First-principles data

When an O atom (bonded to 1 In, 1 Ga and 1 Zn; 2.97 Å from the defect) at an O vacancy holding one H (charge -1; as H on metal; the missing O was bonded to 3 In and 1 Zn; nearest metals In at 2.1 Å, Zn at 2.3 Å, In at 2.5 Å, In at 2.8 Å and Ga at 3.0 Å) in InGaZnO4 (amorphous) is calculated with r2SCAN (remark: such values missed their lab check; a learned potential made the glass; it may ionize in a larger cell; metals trap two of the electrons, and in HSE06 such forms are almost never as stable as charge +1; includes a lasting rearrangement of the glass), the ¹⁷O quadrupole coupling C_Q (eQV_zz/h) is 4.10 MHz and the quadrupole asymmetry parameter η is 0.74.